DFT results

With r2SCAN meta-GGA, we obtain for a Ga atom (bonded to 4 O; to 5 O without the defect; 3.99 Å from the defect) at an O vacancy holding one H (charge -1; as H on metal; the missing O was bonded to 1 In and 2 Ga; nearest metals Ga at 1.7 Å, Ga at 1.9 Å, In at 1.9 Å, In at 3.2 Å and In at 3.3 Å) in amorphous ternary oxide containing indium and gallium in a mole ratio of 2 to 1 (remark: not checked against measurements; a learned potential made the glass; it may ionize in a larger cell; metals trap two of the electrons, and in HSE06 such forms are almost never as stable as charge +1; without the cell's charged background, about 0.2 eV higher per unit of positive charge; with the core hole its sign may differ) an initial-state Ga 1s binding-energy shift (relative to its element's mean in the defect-free film) of -0.03 eV and an initial-state Ga 1s binding-energy shift (relative to the same atom without the defect) of 0.01 eV.

With r2SCAN+rVV10 on rescaled r2SCAN geometries, we obtain for a F_i center in Os in P63/mmc (ground-state configuration, F adjacent to 4 Os, F2 gas as the F reservoir) (remark: not checked against measurements) a solution energy (without zero-point energy) of 4.92 eV and a solution energy (with zero-point energy from r2SCAN) of 4.99 eV.

With HISS, we obtain for vacant O site near the boundary between non-crystalline HfO2 and non-crystalline Al2O3 (z = 5.5 Å into a-HfO2 (z = 0 at interface 1), bonding neighbors: 3 Hf) (remark: one site in one model; not converged with the cell's size; a lower structure may be missing; the same calculation in HSE06 missed its lab check) a transition level above valence band of amorphous HfO2 (+2/0) of 5.04 eV.

With LAK on r2SCAN geometries, we obtain for an In atom (bonded to 5 O; 2.97 Å from the defect) at interstitial H (charge +1; as a hydroxyl; nearest metals Ga at 2.3 Å, Zn at 2.3 Å, Zn at 2.7 Å, Ga at 2.8 Å and In at 3.0 Å) in amorphous InGaZnO4 of low density (5.53 g/cm³) (remark: such values missed their lab check, which had only other elements; a learned potential made the glass) a quadrupole coupling C_Q of ¹¹⁵In of -49 MHz.

With HSE06 hybrid DFT, we obtain for diffusion of As-site N via As vacancies in AlAs (path: the lowest for long-range travel, charge -1) (remark: not checked against measurements) a lowest principal value of the saddle's elastic dipole less the ground state's orientation average (positive if it expands the crystal) of -11.3 eV, a middle principal value of the saddle's elastic dipole less the ground state's orientation average (positive if it expands the crystal) of -1.3 eV and a highest principal value of the saddle's elastic dipole less the ground state's orientation average (positive if it expands the crystal) of 13.1 eV.

With r2SCAN meta-GGA, we obtain for an In atom (bonded to 5 O; 2.64 Å from the defect) at interstitial H (charge -1; as a hydroxyl; nearest metals In at 2.6 Å, In at 2.7 Å, In at 2.9 Å, In at 3.2 Å and In at 3.2 Å) in a-In2O3 (remark: not checked against measurements; a learned potential made the glass; metals trap two of the electrons, and in HSE06 such forms are almost never as stable as charge +1; includes a lasting rearrangement of the glass; without the cell's charged background, about 0.2 eV higher per unit of positive charge; with the core hole its sign may differ) an initial-state In 1s binding-energy shift (relative to its element's mean in the defect-free film) of 0.05 eV and an initial-state In 1s binding-energy shift (relative to the same atom without the defect) of 0.19 eV.

Calculations on a C atom (in a molecule with no bond to the surface; bonded to 3 H and O; one of 3 alike) of intact adsorbed B(OMe)3 on (101) surface of α-cristobalite SiO2 with a single-silanol density of 4.9 nm⁻² (adsorbate coverage of 0.61 per nm²) with r2SCAN ΔSCF on r2SCAN+rVV10 geometries (remark: its lab check passed, but had no case like this) yield a core-level C 1s binding energy (from the vacuum level of the adsorbate-free surface, calibrated to one measured line) of 292.41 eV.

With LAK ΔSCF on r2SCAN geometries, we obtain for a Zn atom (neighbours O at 1.97, 2.00 and 2.06 Å; H at 1.63 Å; nearest metal Zn at 2.89 Å; 1.63 Å from the defect) at an O vacancy with one H 3.4 Å away (charge -1; as H on metal; the missing O was bonded to 4 Zn; the metals nearest to the vacant site are In at 1.8 Å, Zn at 1.9 Å, Zn at 1.9 Å, Zn at 2.7 Å and Zn at 3.1 Å) in amorphous In-Zn oxide (In:Zn = 1:3) (remark: not checked against measurements; a learned potential made the glass; it may ionize in a larger cell; metals trap two of the electrons, and in HSE06 such forms are almost never as stable as charge +1; without the cell's charged background, about 0.2 eV higher per unit of positive charge) a core-level Zn 2p binding-energy shift (relative to its element's mean in the defect-free film) of 0.22 eV.